[SCAN] yttrium zirconium silicide Y₄ZrSi₃ (P3̄1m, No. 162): density of states within about 0.4 eV of the Fermi level = 0.678 states/eV per atom
[r²SCAN+D3(BJ)-ATM] lautite (CuAsS), S-site N, 1 out of 8: density of states within about 0.4 eV of the Fermi level = 0.181 states/eV per atom
[r²SCAN] Ti₃Cu₂In₃ intermetallic (P6̄2m, No. 189): density of states within about 0.4 eV of the Fermi level = 0.632 states/eV per atom, spin polarisation near the Fermi level = -27.47 %, largest spin moment on one atom = 0.283 μB
[HSE06] rock-salt tantalum carbide (Fm3̄m, No. 225), C-site Ge, 1 out of 27: density of states within about 0.4 eV of the Fermi level = 0.250 states/eV per atom
[r²SCAN+rVV10+SOC] rock-salt indium phosphide (remark: doubtful): density of states within about 0.4 eV of the Fermi level = 0.377 states/eV per atom
[PBEsol] CaCu5-type Co₅Y, Co-site Ni (6-fold site), doped with 3.33% nickel: density of states within about 0.4 eV of the Fermi level = 1.445 states/eV per atom, spin polarisation near the Fermi level = -65.71 %, net spin moment of the cell = 39.87 μB, largest spin moment on one atom = 1.469 μB
[optB86b-vdW] Hf₆CuGa₂ intermetallic (P6̄2m, No. 189), neutral missing Ga atom, 27 atoms per supercell: density of states within about 0.4 eV of the Fermi level = 0.996 states/eV per atom
[PBEsol] Cu₄Zn₈Sn intermetallic (C2/m, No. 12), Zn-site Hg (14-fold site), 1 out of 16: density of states within about 0.4 eV of the Fermi level = 0.292 states/eV per atom
[PBEsol] MgRuNiGa intermetallic (F4̄3m, No. 216): density of states within about 0.4 eV of the Fermi level = 0.456 states/eV per atom
[PBEsol] B20 AlPd, Pd-site Zr, 1 out of 16: density of states within about 0.4 eV of the Fermi level = 0.279 states/eV per atom
[HISS] molybdenum diphosphide (Cmc2₁, No. 36), Mo-site Pd, 1 out of 12: density of states within about 0.4 eV of the Fermi level = 0.116 states/eV per atom
[PBEsol] YPtAu₂ intermetallic (I4̄m2, No. 119), neutral Pt on the Y site, 36 atoms per supercell: density of states within about 0.4 eV of the Fermi level = 0.360 states/eV per atom
[r²SCAN] RuCoNiAl intermetallic (I4̄m2, No. 119), neutral Ni on the Ru site, 32 atoms per supercell: density of states within about 0.4 eV of the Fermi level = 0.693 states/eV per atom, spin polarisation near the Fermi level = -37.61 %, net spin moment of the cell = 28.12 μB, largest spin moment on one atom = 1.977 μB
[r²SCAN-L] rock-salt indium arsenide (Fm3̄m, No. 225) (remark: doubtful): density of states within about 0.4 eV of the Fermi level = 0.553 states/eV per atom
[rVV10] TaHf₃S₂Se₆ (P2/m, No. 10), neutral Se on the S site, 36 atoms per supercell: density of states within about 0.4 eV of the Fermi level = 0.319 states/eV per atom
[MS2] ordered Ta₀.₅Nb₀.₅FeCoGa (P4̄m2, No. 115): density of states within about 0.4 eV of the Fermi level = 0.450 states/eV per atom, spin polarisation near the Fermi level = 93.74 %, largest spin moment on one atom = 0.832 μB
[PBEsol] PtCu₃Al₃ intermetallic (R3m, No. 160), neutral Pt on the Al site (next to 6 Al and 6 Cu), 28 atoms per supercell: density of states within about 0.4 eV of the Fermi level = 0.376 states/eV per atom
[r²SCAN+rVV10] nickel indium telluride NiIn₂Te₄ (I4̄, No. 82), Ni-site Pt, 1 out of 5: density of states within about 0.4 eV of the Fermi level = 0.711 states/eV per atom
[r²SCAN+SOC] calcium iridium silicide Ca₃Ir₂Si₄ (C2/m, No. 12), neutral Ir on the Si site (next to 3 Ir), 27 atoms per supercell: density of states within about 0.4 eV of the Fermi level = 0.435 states/eV per atom
[HSE06] lanthanum rhodium antimonide La₆RhSb₂ (P31m, No. 157), Sb-site Sn, 1 out of 6: density of states within about 0.4 eV of the Fermi level = 0.962 states/eV per atom
[HSE06] La2Y4Sn3O2 (I4/mmm) (remark: doubtful: the average over energy may be far from the value at the Fermi level itself, and can even change the other way): density of states within about 0.4 eV of the Fermi level = 0.461 states/eV per atom
[PBEsol] Co3PdNi2 (P-6m2), neutral Co vacancy (next to 6 Co, 3 Ni and 3 Pd), 54-atom cell: density of states within about 0.4 eV of the Fermi level = 1.123 states/eV per atom, spin polarisation near the Fermi level = -68.07 %, largest spin moment on one atom = 1.824 μB
[PBEsol] Y₄Bi₃ intermetallic (I4̄3d, No. 220), neutral Y on the Bi site, 28 atoms per supercell: density of states within about 0.4 eV of the Fermi level = 0.942 states/eV per atom
[PBEsol] Ni₈AgCu₄Sn₃ intermetallic (Pmmm, No. 47), Ni-site Ga (next to 2 Ag, 4 Cu, 4 Ni and 2 Sn), 1 out of 16: density of states within about 0.4 eV of the Fermi level = 0.495 states/eV per atom